When AuCu2NiSn2 [I4mm, tetragonal] is calculated with PET-OMat-S (machine-learned potential), the modulus of rigidity (Hill average) is 33.52 GPa, the isotropic Young's modulus in the Voigt–Reuss–Hill (VRH) scheme is 90.52 GPa, the C11 is 128.3 GPa, the C12 is 79.50 GPa, the C13 is 90.96 GPa and the C33 is 126.9 GPa.